RhZrP in #62 by r2SCAN -> mean Bader basin volume (Zr) 13.0 Å³, mean Bader basin volume (Rh) 16.5 Å³, mean Bader basin volume (P) 16.4 Å³
HfZrPdAg in P4mm by r2SCAN -> states at the Fermi level 0.48 per eV per atom
Al(SeH)Se in Pma2 by r²SCAN+rVV10 shifted to the HSE06 gap -> refractive index at long wavelengths 2.24, electronic permittivity 5.03, refractive index at 589 nm 2.34, birefringence at long wavelengths 0.099, birefringence at 589 nm 0.126, Abbe number 18
HgCu2GeSe2S2 in #5 by HSE06 + SOC -> electron mass in the lightest direction 0.11 m_e, electron mass in the heaviest direction 0.12 m_e, electron density of states mass 0.11 m_e, effective density of conduction states at 300 K 8.7e+17 per cm³, hole mass 0.53 m_e, hole mass in the lightest direction 0.28 m_e